DFT results

When Rb2KI2 (rubidium potassium iodide) (P4/nmm, No. 129) (compare: mixture) is calculated with BEEF-vdW against the same mixture relaxed again (remark: relaxed again to a volume 9% larger than its try's), the E(compound) − E(competing-phase mixture) in BEEF-vdW is 33 meV per atom.
We ran BEEF-vdW against the same mixture relaxed again on Cu2PtSi (Pmmn) (compare: mixture) and found that its E(compound) − E(competing-phase mixture) in BEEF-vdW is 52 meV per atom.
We ran BEEF-vdW against the same mixture relaxed again on Li3(B2H7)(BH4)2 (Cmmm) (compare: mixture) and found that its E(compound) − E(competing-phase mixture) in BEEF-vdW is 35 meV per atom.
We ran BEEF-vdW against the same mixture relaxed again on Zr4C3 (zirconium carbide) (C2/c, No. 15) (compare: mixture) and found that its E(compound) − E(competing-phase mixture) in BEEF-vdW is -6 meV per atom.